Relaxed structures from a DFT study of these cases:
- Fe on Ga's site with added H near the interface of Si3N4 on the polar faces of GaN
- Fe on Ga's site near the interface of Si3N4 on the polar faces of GaN

They can include metastable forms and reference structures, such as a clean host or a free molecule. Learned potentials proposed many of the starting structures, and made any amorphous part.

A periodic cell (FeGa74H22N146Si50, charge +4), relaxed in r2SCAN:
293
Lattice="11.4786 0 0 -0.4415 11.4701 0 -0.2932 -0.2245 23.9293" pbc="T T T"
H 7.158 10.277 0.018
N 10.148 1.231 0.446
N 0.022 6.631 0.54
N 9.168 4.403 0.678
N 6.97 1.959 0.784
N 3.834 2.715 0.83
N 0.748 3.563 0.848
N 6.12 4.979 0.762
N 2.163 8.852 0.814
N 10.525 9.626 0.751
N 4.292 11.088 0.78
N 1.669 0.443 0.938
N 3.045 5.782 0.896
N 8.287 7.35 0.927
N 5.252 8.079 0.893
N 7.388 10.393 0.995
Ga 8.71 2.505 1.223
Ga 10.113 7.836 1.337
Ga 9.203 10.952 1.264
Ga 3.395 0.908 1.445
Ga 0.366 1.692 1.368
Ga 5.684 3.172 1.407
Ga 2.579 4.07 1.448
Ga 10.927 4.887 1.4
Ga 4.761 6.267 1.411
Ga 1.759 7.04 1.37
Ga 0.823 10.154 1.351
Ga 6.519 0.27 1.451
Ga 7.833 5.558 1.46
Ga 3.907 9.336 1.494
Ga 6.985 8.608 1.564
N 8.759 2.518 3.242
N 10.94 4.852 3.32
N 10.089 7.843 3.304
N 0.802 10.088 3.33
N 9.195 10.908 3.253
N 6.527 0.192 3.406
N 3.491 0.947 3.394
N 0.336 1.743 3.42
N 5.638 3.259 3.369
N 2.58 4.008 3.387
N 7.861 5.547 3.383
N 4.803 6.313 3.38
N 1.682 7.079 3.355
N 3.895 9.361 3.416
N 6.988 8.603 3.47
Ga 1.721 0.393 3.883
Ga 9.99 1.207 3.891
Ga 0.804 3.591 3.917
Ga 10.512 9.638 3.941
Ga 6.985 1.995 3.961
Ga 3.895 2.732 4.031
Ga 9.192 4.267 3.976
Ga 6.091 5.025 4.021
Ga 3.024 5.808 3.987
Ga -0.071 6.612 4.015
Ga 8.338 7.328 4.016
Ga 2.116 8.849 4.022
Ga 7.437 10.412 4.001
Ga 5.215 8.078 4.058
Ga 4.346 11.147 4.062
N 1.691 0.425 5.922
N 10.02 1.192 5.896
Ga 0.336 1.729 5.932
N 6.992 1.981 5.935
N 0.805 3.547 5.905
N 9.21 4.262 5.932
N 10.519 9.644 5.909
N 3.882 2.731 5.986
N 6.105 5.024 5.965
N 3.009 5.795 5.952
N -0.08 6.582 5.975
N 8.339 7.339 5.969
N 5.209 8.089 5.995
N 2.108 8.876 5.983
N 7.448 10.405 5.966
N 4.329 11.155 6.01
Ga 6.552 0.202 6.6
Ga 3.437 0.958 6.632
Ga 8.74 2.492 6.584
Ga 5.661 3.237 6.597
Ga 2.574 4.016 6.611
Ga 10.959 4.788 6.597
Ga 7.875 5.543 6.562
Ga 4.776 6.291 6.603
Ga 1.706 7.076 6.597
Ga 10.094 7.885 6.581
Ga 6.986 8.613 6.574
Ga 3.882 9.365 6.616
Ga 0.777 10.137 6.606
Ga 9.211 10.881 6.589
H 0.65 1.696 7.89
N 8.775 2.462 8.538
N 7.894 5.556 8.501
N 1.718 7.072 8.54
N 6.984 8.614 8.518
N 6.565 0.176 8.566
N 3.418 0.932 8.596
N 5.661 3.218 8.552
N 2.57 4.002 8.571
N 10.994 4.793 8.551
N 4.789 6.275 8.55
N 10.129 7.994 8.584
N 3.864 9.35 8.559
N 0.715 10.12 8.642
N 9.291 10.837 8.6
N 0.425 1.723 8.877
Ga 9.208 4.285 9.142
Ga 8.311 7.35 9.13
Ga 5.219 8.069 9.146
Ga 10.067 1.204 9.248
Ga 6.992 1.966 9.197
Ga 3.892 2.73 9.236
Ga 6.13 5.005 9.163
Ga 3.025 5.786 9.208
Ga -0.04 6.6 9.155
Ga 2.129 8.82 9.248
Ga 7.438 10.362 9.203
Ga 4.326 11.124 9.189
Ga 0.853 3.581 9.336
Fe 10.541 9.66 9.28
Ga 1.751 0.383 9.428
N 8.339 7.361 11.033
N 9.201 4.327 11.059
N 6.144 4.972 11.113
N -0.054 6.616 11.063
N 5.245 8.034 11.079
N 4.277 11.082 11.124
N 10.064 1.234 11.167
N 6.997 1.949 11.161
N 3.894 2.737 11.195
N 3.011 5.783 11.157
N 2.152 8.811 11.192
N 10.553 9.719 11.195
N 7.429 10.379 11.155
N 0.831 3.529 11.306
N 1.73 0.405 11.364
Ga 6.48 0.144 11.717
Ga 8.767 2.561 11.721
Ga 10.948 4.863 11.689
Ga 7.87 5.609 11.723
Ga 4.805 6.24 11.71
Ga 10.087 7.872 11.703
Ga 6.995 8.574 11.708
Ga 5.675 3.207 11.779
Ga 1.681 7.028 11.826
Ga 3.942 9.27 11.763
Ga 3.517 0.95 11.917
Ga 0.345 1.706 11.911
Ga 2.617 4.041 11.945
Ga 9.11 10.995 11.875
Ga 0.953 10.071 12.04
H 0.179 1.512 13.44
N 6.119 -0.026 13.546
H 3.812 1.125 13.491
N 8.939 2.955 13.565
N 10.78 5.209 13.606
N 8.084 5.787 13.637
N 5.02 6.093 13.61
N 10.006 7.84 13.606
N 6.984 8.288 13.596
N 1.414 7.095 13.749
N 2.983 4.26 13.834
N 4.06 8.669 13.751
N 9.044 -0.027 13.925
N 5.598 3.123 13.883
H -0.026 4.546 14.025
N 1.553 9.781 13.963
H 6.576 3.364 14.091
Si 9.14 4.576 14.103
Si 8.406 7.433 14.147
H 4.264 9.607 14.134
Si 5.502 7.609 14.203
Si -0.221 6.841 14.268
Si 4.604 4.637 14.38
H 0.452 2.673 14.464
Si 2.392 8.314 14.486
H 9.343 10.953 14.482
Si 5.623 1.31 14.565
Si 6.978 11.147 14.614
Si 8.846 1.704 14.713
N 0.548 3.415 15.163
N 7.27 1.347 15.278
Si 2.16 3.926 15.3
Si 0.89 10.583 15.255
N 1.53 0.793 15.495
N 10.669 10.639 15.679
N 9.194 4.329 15.769
N 4.665 0.469 15.899
N 10.104 1.834 15.911
N 3.341 2.758 15.882
N 5.702 7.635 15.913
N 8.48 7.861 15.854
N 6.593 10.159 15.929
N -0.381 6.796 16.018
N 4.736 4.824 16.107
Si 10.605 3.459 16.188
N 2.815 8.028 16.178
Si -0.1 0.799 16.281
Si 3.024 1.163 16.267
H 9.034 5.119 16.381
N 1.965 5.268 16.421
Si 7.047 8.577 16.446
Si 9.808 7.585 16.903
Si 4.389 7.919 16.911
N 1.288 10.014 16.891
Si 5.284 10.865 16.913
Si 4.561 3.338 16.993
H 6.448 2.057 17.078
Si 3.466 5.397 17.217
Si 0.495 5.756 17.161
Si -0.364 10.192 17.3
N 4.242 9.579 17.516
N 11.079 4.211 17.624
Si 2.507 9.161 17.609
N 5.696 2.331 17.72
H 6.814 6.033 17.842
N 2.596 1.339 17.92
N 10.304 8.911 17.949
N -0.133 0.311 18.006
N 9.405 6.437 18.101
N 4.077 6.697 18.114
N 6.852 0.106 18.174
N 3.507 3.99 18.202
N 7.09 8.757 18.158
H 1.993 0.62 18.295
N 0.607 6.744 18.599
H 8.749 2.135 18.654
Si 7.934 5.979 18.794
Si 2.671 2.711 18.94
Si 7.377 10.352 18.884
N 9.65 2.2 19.122
Si 10.069 3.876 19.06
Si 5.912 1.25 19.159
N 8.369 4.421 19.345
N 2.113 8.841 19.337
Si 10.367 0.681 19.419
Si 10.573 6.508 19.385
N 8.982 10.67 19.505
Si 10.108 9.302 19.643
Si 6.51 8.124 19.722
Si 4.286 6.276 19.837
Si 1.614 7.261 19.942
N 4.984 -0.087 19.959
N 1.311 3.018 19.976
N 3.832 2.28 20.103
N 10.949 4.972 20.083
N 5.435 4.895 20.156
N 2.574 5.853 20.278
N 7.514 6.861 20.252
N 9.891 7.771 20.33
N 4.905 7.916 20.281
N 6.649 9.748 20.325
N 6.403 2.468 20.354
Si 7.128 4.027 20.438
N 2.143 0.31 20.497
Si 1.147 4.645 20.626
N -0.028 9.873 20.609
Si 1.72 10.055 20.584
Si 3.776 0.724 20.793
Si 4.897 3.361 20.751
Si 4.787 9.72 20.814
N 10.989 0.923 21.137
Si 1.128 1.582 21.058
H -0.394 10.677 21.14
N 0.681 7.355 21.546
Si 8.69 7.363 21.495
H 0.169 8.237 21.528
N 3.135 9.865 21.68
Si 7.263 10.094 21.925
N 8.361 0.283 22.153
N 7.357 4.292 22.171
N 0.782 4.82 22.335
N 8.202 8.739 22.337
N 4.51 3.631 22.405
N 9.546 6.014 22.361
N 5.53 10.139 22.41
H 7.564 0.814 22.529
N 4.074 0.93 22.469
Si 9.801 1.255 22.492
N 1.666 2.279 22.549
N 10.119 3.029 22.517
H 5.488 6.115 22.557
Si -0.168 6.225 22.652
Si 8.961 4.387 22.835
Si 5.781 4.718 22.942
Si 3.427 2.398 23.04
Si 0.373 3.339 23.047
Si 4.05 10.82 22.961
H 1.944 8.612 23.722
H 10.155 9.367 23.66
H 7.928 7.283 23.847
H 5.002 7.912 23.803

A periodic cell (FeGa74H22N146Si50, charge +4), relaxed in r2SCAN:
293
Lattice="11.4786 0 0 -0.4415 11.4701 0 -0.2932 -0.2245 23.9293" pbc="T T T"
H 7.2 10.329 0.017
N 10.157 1.23 0.44
N 0.026 6.623 0.549
N 9.178 4.391 0.678
N 6.986 1.961 0.799
N 3.837 2.71 0.839
N 0.76 3.555 0.835
N 6.122 4.974 0.756
N 2.167 8.856 0.809
N 10.53 9.627 0.79
N 4.296 11.092 0.786
N 1.682 0.44 0.877
N 3.054 5.763 0.894
N 8.297 7.347 0.94
N 5.25 8.076 0.878
N 7.404 10.409 1.003
Ga 8.73 2.489 1.249
Ga 1.779 7.037 1.341
Ga 10.125 7.829 1.345
Ga 9.215 10.975 1.292
Ga 0.38 1.684 1.365
Ga 5.688 3.168 1.408
Ga 10.94 4.854 1.402
Ga 7.837 5.54 1.439
Ga 4.766 6.261 1.406
Ga 0.84 10.169 1.36
Ga 6.52 0.275 1.457
Ga 3.386 0.904 1.464
Ga 2.572 4.058 1.469
Ga 6.98 8.622 1.529
Ga 3.912 9.339 1.489
N 0.35 1.726 3.346
N 8.79 2.492 3.273
N 10.961 4.8 3.321
N 1.713 7.088 3.327
N 0.819 10.122 3.342
N 9.203 10.941 3.283
N 6.525 0.192 3.41
N 3.465 0.942 3.414
N 5.645 3.248 3.369
N 2.564 3.996 3.409
N 7.859 5.517 3.36
N 4.812 6.31 3.375
N 10.095 7.83 3.351
N 6.974 8.62 3.441
N 3.897 9.363 3.411
Ga -0.008 6.543 3.931
Ga 8.271 7.304 3.929
Ga 10.528 9.684 3.894
Ga 1.68 0.446 3.992
Ga 10.081 1.232 3.995
Ga 7.005 1.991 3.963
Ga 3.897 2.727 4.033
Ga 0.802 3.491 3.999
Ga 9.202 4.251 3.975
Ga 6.087 5.011 4.016
Ga 3.032 5.795 3.979
Ga 2.119 8.861 4.013
Ga 7.445 10.425 3.998
Ga 5.209 8.081 4.05
Ga 4.339 11.153 4.061
N 7.006 1.981 5.937
N 9.214 4.264 5.931
N 3.018 5.8 5.945
N -0.035 6.536 5.914
N 8.284 7.316 5.908
N 10.522 9.631 5.91
N 1.675 0.434 5.982
N 10.093 1.199 5.976
N 3.893 2.733 5.985
N 0.807 3.498 5.957
N 6.106 5.023 5.96
Ga 10.078 7.8 6.021
N 5.214 8.093 5.989
N 2.113 8.873 5.976
N 7.46 10.406 5.967
N 4.341 11.155 6.007
Ga 6.558 0.208 6.601
Ga 3.443 0.958 6.628
Ga 0.38 1.727 6.636
Ga 8.758 2.48 6.589
Ga 5.667 3.234 6.595
Ga 2.575 4.018 6.603
Ga 10.973 4.761 6.591
Ga 7.872 5.521 6.559
Ga 4.782 6.294 6.599
Ga 1.726 7.081 6.591
Ga 6.981 8.629 6.57
Ga 3.887 9.372 6.613
Ga 0.795 10.134 6.61
Ga 9.214 10.892 6.603
H 10.262 8.414 7.847
N 8.77 2.495 8.544
N 5.673 3.24 8.548
N 10.99 4.827 8.541
N 7.899 5.589 8.495
N 4.792 6.295 8.547
N 1.72 7.099 8.532
N 6.991 8.637 8.513
N 6.572 0.191 8.567
N 3.44 0.96 8.586
N 0.395 1.752 8.609
N 2.58 4.026 8.563
N 3.865 9.368 8.555
N 9.301 10.863 8.635
N 0.712 10.148 8.664
N 10.149 8.069 8.804
Ga 9.209 4.311 9.139
Ga 5.218 8.087 9.146
Ga 10.108 1.263 9.227
Ga 6.998 1.984 9.198
Ga 3.901 2.757 9.224
Ga 6.132 5.023 9.162
Ga 3.027 5.799 9.206
Ga -0.007 6.596 9.178
Ga 8.286 7.37 9.15
Ga 7.441 10.386 9.218
Ga 4.324 11.145 9.188
Ga 1.707 0.489 9.321
Ga 0.84 3.538 9.257
Ga 2.132 8.847 9.256
Fe 10.573 9.803 9.41
N 8.343 7.383 11.046
N 9.203 4.353 11.056
N 6.149 4.993 11.112
N -0.049 6.635 11.076
N 5.251 8.055 11.078
N 4.28 11.1 11.119
N 10.069 1.262 11.154
N 6.999 1.968 11.162
N 3.902 2.764 11.18
N 3.011 5.808 11.154
N 2.153 8.836 11.196
N 7.434 10.401 11.168
N 1.723 0.444 11.287
N 0.833 3.538 11.253
N 10.558 9.761 11.282
Ga 6.476 0.167 11.72
Ga 8.771 2.584 11.712
Ga 10.961 4.868 11.677
Ga 7.873 5.627 11.73
Ga 4.806 6.259 11.709
Ga 10.093 7.89 11.724
Ga 6.998 8.597 11.72
Ga 5.676 3.226 11.776
Ga 1.687 7.051 11.835
Ga 3.947 9.291 11.764
Ga 3.504 0.976 11.881
Ga 0.354 1.729 11.883
Ga 2.613 4.056 11.922
Ga 9.101 11.045 11.908
Ga 0.978 10.127 12.04
H 0.207 1.523 13.415
N 6.117 -0.006 13.55
H 3.765 1.124 13.458
N 8.943 2.966 13.56
N 10.79 5.216 13.598
N 8.086 5.796 13.642
N 5.018 6.106 13.608
N 10.007 7.845 13.62
N 6.986 8.298 13.603
N 2.976 4.274 13.82
N 1.416 7.118 13.753
N 4.065 8.686 13.751
N 9.044 -0.008 13.93
N 5.594 3.135 13.88
H -0.02 4.551 14.022
N 1.566 9.809 13.961
H 6.571 3.381 14.089
Si 9.148 4.586 14.099
H 4.271 9.623 14.134
Si 8.406 7.44 14.156
Si 5.502 7.62 14.206
Si -0.215 6.847 14.272
Si 4.595 4.649 14.373
H 0.454 2.677 14.462
Si 2.396 8.335 14.486
H 9.343 10.97 14.488
Si 5.629 1.329 14.573
Si 6.976 11.164 14.618
Si 8.846 1.723 14.716
N 0.55 3.421 15.159
N 7.273 1.365 15.284
Si 2.162 3.933 15.29
Si 0.889 10.596 15.255
N 1.525 0.805 15.497
N 10.667 10.647 15.678
N 9.201 4.337 15.765
N 4.666 0.481 15.899
N 10.104 1.843 15.913
N 3.345 2.765 15.871
N 5.701 7.646 15.915
N 8.479 7.868 15.86
N 6.594 10.171 15.929
N -0.38 6.799 16.021
N 4.732 4.834 16.102
Si 10.611 3.467 16.186
N 2.816 8.04 16.177
Si -0.101 0.807 16.285
Si 3.022 1.175 16.265
H 9.034 5.124 16.378
N 1.965 5.275 16.416
Si 7.047 8.587 16.448
Si 9.809 7.59 16.906
Si 4.389 7.927 16.913
N 1.285 10.02 16.89
Si 5.284 10.875 16.915
Si 4.558 3.346 16.988
H 6.451 2.071 17.085
Si 3.465 5.404 17.214
Si 0.497 5.76 17.162
Si -0.366 10.197 17.299
N 4.241 9.589 17.515
N 11.083 4.215 17.625
Si 2.505 9.169 17.61
N 5.692 2.339 17.72
H 6.816 6.039 17.841
N 2.595 1.347 17.916
N -0.135 0.315 18.007
N 10.305 8.916 17.95
N 9.407 6.441 18.102
N 4.075 6.704 18.114
N 6.85 0.113 18.178
N 3.505 3.997 18.199
N 7.087 8.764 18.159
H 1.999 0.624 18.295
N 0.608 6.748 18.6
H 8.748 2.139 18.66
Si 7.935 5.983 18.794
Si 2.675 2.717 18.937
Si 7.376 10.358 18.888
N 9.651 2.203 19.124
Si 10.07 3.88 19.06
Si 5.905 1.256 19.161
N 8.369 4.424 19.344
N 2.114 8.846 19.338
Si 10.367 0.684 19.421
Si 10.575 6.51 19.386
N 8.982 10.673 19.507
Si 10.109 9.306 19.645
Si 6.511 8.127 19.722
Si 4.286 6.279 19.837
Si 1.615 7.265 19.943
N 4.984 -0.088 19.962
N 1.317 3.022 19.977
N 3.841 2.278 20.094
N 10.949 4.975 20.084
N 5.436 4.897 20.159
N 2.575 5.858 20.279
N 7.515 6.864 20.252
N 9.891 7.774 20.332
N 4.905 7.918 20.282
N 6.65 9.75 20.328
N 6.406 2.471 20.355
Si 7.13 4.029 20.438
N 2.146 0.312 20.496
Si 1.149 4.649 20.625
N -0.027 9.876 20.612
Si 1.72 10.058 20.587
Si 3.778 0.726 20.795
Si 4.898 3.363 20.751
Si 4.787 9.722 20.818
N 10.992 0.924 21.137
Si 1.131 1.583 21.056
H -0.393 10.679 21.143
N 0.681 7.357 21.55
Si 8.69 7.364 21.497
H 0.168 8.239 21.532
N 3.135 9.866 21.685
Si 7.264 10.092 21.928
N 8.362 0.282 22.15
N 7.361 4.292 22.171
N 0.784 4.823 22.333
N 8.202 8.737 22.345
N 4.509 3.63 22.405
N 9.546 6.014 22.365
N 5.531 10.14 22.414
H 7.565 0.817 22.518
N 4.079 0.933 22.47
Si 9.803 1.252 22.494
N 1.674 2.281 22.544
N 10.125 3.027 22.512
H 5.49 6.114 22.556
Si -0.169 6.224 22.653
Si 8.966 4.38 22.833
Si 5.782 4.716 22.936
Si 3.428 2.396 23.047
Si 0.38 3.339 23.041
Si 4.052 10.823 22.966
H 1.945 8.637 23.717
H 10.154 9.372 23.698
H 4.987 7.906 23.787
H 7.958 7.281 23.857

A periodic cell (FeGa74H22N146Si50, charge +4), relaxed in r2SCAN:
293
Lattice="11.4786 0 0 -0.4415 11.4701 0 -0.2932 -0.2245 23.9293" pbc="T T T"
H 7.257 10.312 0.033
N 10.154 1.239 0.447
N 0.027 6.631 0.542
N 9.179 4.41 0.684
N 6.978 1.976 0.776
N 3.833 2.719 0.839
N 0.756 3.574 0.835
N 6.123 4.985 0.764
N 2.165 8.856 0.819
N 10.528 9.641 0.789
N 4.29 11.094 0.78
N 1.685 0.443 0.86
N 3.042 5.78 0.911
N 8.292 7.348 0.914
N 5.247 8.081 0.878
N 7.411 10.41 1.027
Ga 8.719 2.514 1.223
Ga 0.394 1.698 1.339
Ga 10.118 7.831 1.321
Ga 9.222 10.983 1.309
Ga 6.511 0.287 1.421
Ga 5.684 3.179 1.407
Ga 10.941 4.876 1.422
Ga 4.76 6.268 1.412
Ga 1.76 7.045 1.375
Ga 0.843 10.176 1.354
Ga 3.383 0.91 1.459
Ga 2.57 4.068 1.472
Ga 7.838 5.558 1.461
Ga 6.984 8.603 1.528
Ga 3.91 9.341 1.491
N 8.77 2.531 3.242
N 0.37 1.755 3.316
N 10.96 4.834 3.345
N 10.094 7.829 3.29
N 0.825 10.129 3.335
N 9.204 10.944 3.343
N 6.498 0.216 3.376
N 3.458 0.953 3.408
N 5.644 3.264 3.368
N 2.566 4.008 3.41
N 7.863 5.556 3.383
N 4.801 6.314 3.38
N 1.682 7.093 3.36
N 6.981 8.592 3.439
N 3.9 9.366 3.414
Ga 10.094 1.315 3.899
Ga 10.558 9.606 3.88
Ga 7.369 10.409 3.912
Ga 1.674 0.455 3.98
Ga 6.998 2.004 3.951
Ga 3.896 2.738 4.031
Ga 0.803 3.523 3.999
Ga 9.198 4.282 3.981
Ga 6.092 5.03 4.02
Ga 3.018 5.807 3.987
Ga -0.061 6.598 4.019
Ga 8.339 7.334 4.008
Ga 2.121 8.864 4.021
Ga 5.21 8.076 4.053
Ga 4.324 11.161 4.055
N 10.1 1.282 5.899
N 7.004 1.984 5.928
N 9.209 4.278 5.936
N 10.528 9.641 5.888
N 7.401 10.405 5.906
N 1.672 0.452 5.968
N 3.894 2.738 5.984
N 0.804 3.515 5.957
N 6.11 5.032 5.964
N 3.014 5.806 5.952
N -0.081 6.598 5.982
N 8.34 7.354 5.965
N 5.215 8.095 5.992
N 2.107 8.884 5.987
Ga 9.182 10.953 5.974
N 4.335 11.159 6.003
Ga 6.544 0.219 6.601
Ga 3.441 0.963 6.624
Ga 0.386 1.743 6.624
Ga 8.745 2.505 6.587
Ga 5.667 3.243 6.593
Ga 2.576 4.023 6.605
Ga 10.972 4.79 6.592
Ga 7.878 5.551 6.562
Ga 4.778 6.294 6.602
Ga 1.71 7.081 6.601
Ga 10.088 7.89 6.59
Ga 6.988 8.615 6.573
Ga 3.885 9.372 6.613
Ga 0.787 10.157 6.603
H 9.44 10.606 7.87
N 8.777 2.461 8.54
N 5.675 3.219 8.548
N 10.993 4.791 8.546
N 7.898 5.565 8.502
N 1.729 7.071 8.543
N 6.996 8.621 8.517
N 6.573 0.172 8.564
N 3.431 0.936 8.584
N 0.391 1.72 8.596
N 2.582 4.003 8.565
N 4.795 6.275 8.55
N 10.148 7.984 8.604
N 3.877 9.35 8.555
N 0.721 10.1 8.653
N 9.319 10.793 8.866
Ga 9.211 4.288 9.138
Ga 8.317 7.351 9.14
Ga 5.224 8.065 9.147
Ga 7 1.965 9.2
Ga 3.901 2.734 9.224
Ga 6.135 5.005 9.163
Ga 3.028 5.777 9.209
Ga -0.023 6.577 9.16
Ga 4.32 11.128 9.19
Ga 1.697 0.455 9.32
Ga 10.121 1.254 9.252
Ga 0.843 3.515 9.255
Ga 2.151 8.816 9.254
Ga 7.402 10.352 9.255
Fe 10.636 9.579 9.387
N 8.348 7.364 11.041
N 9.205 4.327 11.057
N 6.149 4.97 11.114
N -0.044 6.609 11.068
N 5.255 8.032 11.079
N 4.282 11.08 11.121
N 10.072 1.238 11.169
N 7.001 1.947 11.164
N 3.902 2.737 11.181
N 3.016 5.781 11.158
N 2.165 8.808 11.195
N 7.422 10.379 11.192
N 1.715 0.41 11.279
N 0.836 3.508 11.252
N 10.574 9.704 11.263
Ga 6.472 0.152 11.734
Ga 8.772 2.561 11.72
Ga 10.965 4.843 11.671
Ga 7.875 5.605 11.725
Ga 4.809 6.237 11.71
Ga 10.097 7.847 11.731
Ga 7 8.569 11.725
Ga 5.675 3.204 11.776
Ga 1.69 7.025 11.832
Ga 3.952 9.269 11.765
Ga 3.495 0.948 11.883
Ga 0.36 1.702 11.891
Ga 2.617 4.03 11.923
Ga 9.115 11.002 11.889
Ga 0.978 10.087 12.032
H 0.231 1.502 13.424
H 3.716 1.091 13.456
N 6.115 -0.007 13.563
N 8.948 2.95 13.564
N 10.793 5.2 13.595
N 8.088 5.779 13.639
N 5.021 6.091 13.61
N 10.008 7.827 13.624
N 6.987 8.279 13.607
N 2.98 4.256 13.824
N 1.419 7.101 13.753
N 4.068 8.671 13.752
N 9.047 -0.024 13.931
N 5.596 3.119 13.888
H -0.017 4.536 14.02
N 1.565 9.792 13.959
H 6.574 3.369 14.088
Si 9.151 4.571 14.098
H 4.273 9.608 14.136
Si 8.408 7.422 14.159
Si 5.503 7.604 14.209
Si -0.212 6.831 14.274
Si 4.598 4.636 14.377
H 0.458 2.67 14.466
Si 2.397 8.321 14.487
H 9.346 10.953 14.49
Si 5.649 1.325 14.593
Si 6.982 11.152 14.621
Si 8.857 1.706 14.718
N 0.553 3.413 15.164
N 7.286 1.353 15.295
Si 2.163 3.928 15.296
Si 0.895 10.588 15.252
N 1.535 0.797 15.5
N 10.674 10.643 15.677
N 9.204 4.328 15.765
N 4.673 0.481 15.907
N 10.112 1.835 15.915
N 3.346 2.764 15.882
N 5.704 7.636 15.918
N 8.48 7.856 15.862
N 6.596 10.162 15.933
N -0.379 6.79 16.022
N 4.735 4.83 16.104
Si 10.613 3.46 16.19
N 2.818 8.033 16.178
Si -0.092 0.801 16.285
Si 3.03 1.17 16.269
H 9.036 5.117 16.376
N 1.967 5.27 16.419
Si 7.049 8.578 16.451
Si 9.812 7.583 16.906
Si 4.39 7.924 16.913
N 1.29 10.014 16.888
Si 5.287 10.868 16.919
Si 4.566 3.345 16.996
H 6.459 2.071 17.09
Si 3.467 5.402 17.215
Si 0.499 5.754 17.165
Si -0.361 10.192 17.298
N 4.245 9.584 17.518
N 11.084 4.211 17.627
Si 2.51 9.165 17.609
N 5.704 2.345 17.727
H 6.816 6.037 17.847
N 2.601 1.344 17.921
N 10.307 8.912 17.948
N -0.128 0.31 18.008
N 9.408 6.438 18.106
N 4.078 6.701 18.115
N 6.853 0.111 18.178
N 3.509 3.996 18.202
N 7.091 8.761 18.161
H 1.993 0.627 18.293
N 0.61 6.745 18.601
H 8.752 2.136 18.651
Si 7.936 5.982 18.8
Si 2.675 2.717 18.941
Si 7.378 10.356 18.887
N 9.652 2.201 19.121
Si 10.07 3.879 19.062
Si 5.913 1.257 19.164
N 8.37 4.423 19.35
N 2.114 8.847 19.337
Si 10.37 0.683 19.419
Si 10.576 6.51 19.388
N 8.983 10.673 19.505
Si 10.111 9.306 19.642
Si 6.511 8.128 19.725
Si 4.288 6.28 19.838
Si 1.616 7.266 19.943
N 4.984 -0.082 19.961
N 1.315 3.023 19.975
N 3.837 2.286 20.103
N 10.95 4.975 20.085
N 5.437 4.899 20.161
N 2.576 5.858 20.278
N 7.516 6.866 20.256
N 9.893 7.776 20.331
N 4.905 7.92 20.284
N 6.648 9.752 20.327
N 6.406 2.471 20.363
Si 7.131 4.029 20.444
N 2.145 0.316 20.497
Si 1.151 4.651 20.623
N -0.027 9.879 20.61
Si 1.721 10.061 20.584
Si 3.777 0.731 20.795
Si 4.899 3.365 20.758
Si 4.787 9.726 20.816
N 10.99 0.928 21.138
Si 1.13 1.587 21.058
H -0.394 10.68 21.142
N 0.685 7.362 21.547
Si 8.693 7.371 21.497
H 0.172 8.244 21.528
N 3.134 9.869 21.682
Si 7.26 10.1 21.926
N 8.359 0.288 22.151
N 7.362 4.298 22.177
N 0.787 4.83 22.33
N 8.205 8.749 22.341
N 4.512 3.636 22.411
N 9.55 6.022 22.363
N 5.53 10.145 22.414
H 7.56 0.828 22.507
N 4.075 0.937 22.471
Si 9.801 1.259 22.492
N 1.67 2.289 22.545
N 10.121 3.034 22.517
H 5.49 6.119 22.559
Si -0.163 6.231 22.653
Si 8.967 4.393 22.839
Si 5.784 4.723 22.944
Si 3.426 2.402 23.047
Si 0.378 3.351 23.041
Si 4.046 10.825 22.961
H 1.942 8.618 23.726
H 10.146 9.407 23.697
H 7.937 7.266 23.832
H 4.982 7.909 23.787
